When K2CoCl6 (space group Fm-3m) is calculated with r2SCAN+U+rVV10, the formation enthalpy is -1.29 eV per atom.
We ran HSE06 on titanium orthosilicate (TiSiO4) (space group F-43m, No. 216) and found that its formation enthalpy is -3.04 eV per atom.
When the potassium beryllium antimonide KBeSb (space group P63/mmc, No. 194) is calculated with r²SCAN, the formation enthalpy is -0.36 eV per atom.
We ran r²SCAN on Ti8MoIr intermetallic (space group P4/m, No. 83) and found that its formation enthalpy is -0.24 eV per atom.
We ran r2SCAN+U on the silver zinc fluoride AgZnF3 (space group P4/mmm, No. 123) (NSP calculation) and found that its formation enthalpy is -1.97 eV per atom.
Measurements on NbCl4 (C2/m) find a formation enthalpy of -694.5 kJ/mol (298 K). We ran r2SCAN+rVV10 on niobium(IV) chloride (NbCl4) (space group C2/m, No. 12) and found that its formation enthalpy is -1.62 eV per atom.
When magnesium metaborate (MgB2O4) (space group I-4, No. 82) is calculated with PBE, the formation enthalpy is -2.50 eV per atom.
When CsLiMoP2 (space group I-4m2) is calculated with r²SCAN, the formation enthalpy is -0.51 eV per atom.
When the rubidium protactinium tantalum oxide Rb2PaTaO6 (space group Fm-3m, No. 225) is calculated with r2SCAN+U, the formation enthalpy is -3.19 eV per atom.
When TiVRuGa intermetallic (space group F-43m, No. 216) is calculated with r²SCAN, the formation enthalpy is -0.51 eV per atom.
When the gold chromium fluoride Au2CrF7 (space group C2/m, No. 12) is calculated with r2SCAN+U, the formation enthalpy is -1.78 eV per atom.
When the barium holmium oxide Ba3Ho2O6 (space group R-3c, No. 167) is calculated with HSE06, the formation enthalpy is -3.09 eV per atom.
We ran r2SCAN+U on the gadolinium manganese oxide GdMnO4 (space group P4/nmm, No. 129) and found that its formation enthalpy is -2.32 eV per atom.
We ran r2SCANh on the rubidium gold oxide RbAuO2 (space group Pmn21, No. 31) and found that its formation enthalpy is -0.75 eV per atom.
When AgAlF5 (space group C2/c) is calculated with r²SCAN, the formation enthalpy is -2.72 eV per atom.
We ran r²SCAN on Hf4Al3 (space group P6/mmm) (no spin) and found that its formation enthalpy is -0.45 eV per atom.